First-principles data

1. hydroxylated (0001) surface of wurtzite ZnO, bearing 5.6 bridging OH per nm², after uptake of 7.4 HF per nm², 1.08 nm² surface cell: r²SCAN+rVV10 (remark: a rebuilt layer, which a real surface needn't reach; from a provisional projection; the polar slab has an unscreened field) ICOHP before modification, averaged over the intact back bonds between Zn and lifted surface O bound to 2 added H -1.76 eV, mean ICOHP after surface treatment for the intact oxygen–zinc back bonds of a lifted surface O attached to 2 added H -1.27 eV
2. clean Cu(111), full inhibitor layer of 1,2-ethanedithiol (bound by ethanedithiol → C2H5S2* + ½ H2), grafting density 6.1 molecules/nm², 1.48 nm² simulation cell: rev-vdW-DF2//r²SCAN+rVV10 (remark: r2SCAN+rVV10 missed its lab check on layers' densities and losses) mean ΔE_rxn per molecule -1.27 eV, re-adsorption reaction energy of the least strongly bound molecule -1.50 eV
3. hydroxylated α-cristobalite SiO2(101) (single silanols, 4.9 OH/nm²), adsorbed product of the step O-InMe2* + H2O → O-InMe(OH)* + CH4 (earlier: InMe3 binds at O-H and loses Me as CH4), areal coverage of 0.61 per square nanometer: r²SCAN on r²SCAN+rVV10 geometries (remark: the product may have lower forms) ΔE_vac relative to the adsorbate-free surface -0.55 eV
4. the reaction Ru(EtCp)(dmpd)* → Ru(dmpd)* + (EtCp)* on Ru(0001) precovered with 0.6 dmpd per nm², 1.59 nm² cell, dmpd: 2,4-dimethylpentadienyl: optB88-vdW//rev-vdW-DF2 (remark: the same calculation in rev-vdW-DF2 missed its lab check on clean surfaces' barriers; any barrier to entering the layer is left out; DFT didn't follow the whole path; the saddle is mainly another motion than the bond's breaking) apparent activation barrier, referenced to the gas-phase reactant -0.14 eV